Computed values

At the r2SCAN+rVV10 level, tetragonal Ac5RbTe8 in I-4, No. 82 shows an average Rb Bader charge of 0.74 e, an average Ac Bader charge of 1.90 e and an average Te Bader charge of -1.28 e. At the r2SCAN+rVV10 level, Pd3IrSe8 in R-3m shows an average Pd Bader charge of 0.30 e, an average Ir Bader charge of 0.29 e and an average Se Bader charge of -0.15 e. According to r2SCAN+rVV10, triclinic C32H20Cl4F6N4NiS2 in P-1, No. 2 has an average F Bader charge of -0.67 e. At the r2SCAN+rVV10 level, monoclinic C20H14OS in P2_1/m, No. 11 shows an average C Bader charge of 0.01 e, an average H Bader charge of 0.05 e, an average O Bader charge of -1.21 e and an average S Bader charge of 0.25 e. According to r2SCAN+rVV10, monoclinic Tm2NdCs3Se6 in C2/m, No. 12 has an average Cs Bader charge of 0.77 e, an average Nd Bader charge of 1.89 e, an average Tm Bader charge of 1.92 e and an average Se Bader charge of -1.34 e. According to r2SCAN+U, rhombohedral MnTi3Sn2P6O24 in R3, No. 146 has an average Mn Bader charge of 1.62 e, an average Ti Bader charge of 2.50 e, an average Sn Bader charge of 1.54 e, an average P Bader charge of 3.90 e and an average O Bader charge of -1.48 e. At the r2SCAN level, monoclinic KAc2IO8 in P2/m, No. 10 shows an average K Bader charge of 0.87 e, an average Ac Bader charge of 2.34 e, an average I Bader charge of 3.59 e and an average O Bader charge of -1.14 e. At the r2SCAN level, tetragonal Au2SrSi2 in P4/nmm, No. 129 shows an average Sr Bader charge of 1.42 e, an average Au Bader charge of -1.09 e and an average Si Bader charge of 0.38 e.